rev-vdW-DF2 run on Mn_n cluster (n = 5) on a clean wurtzite ZnO(101̄0) slab, most stable configuration found, no reaction with the surface (remark: the same calculation in r2SCAN+rVV10 missed its lab check; rests on an intact structure that is metastable against reacting with the surface; the flat form isn't level) finished: energy to split into adsorbed clusters of 3 and 2 atoms = 0.28 eV
r²SCAN+rVV10 run on a 5-atom Zn cluster on θ-TaN(0001), with a full layer of NH in the places of the next N, lowest form found, unreacted with the surface (remark: this method missed its lab check; includes a change of depth between the clusters; a larger cell may hold a lower, longer shape; the program warned about an electronic state; the slab's magnetism may be an artefact; an idealized termination) finished: energy to split into adsorbed clusters of 3 and 2 atoms = 1.55 eV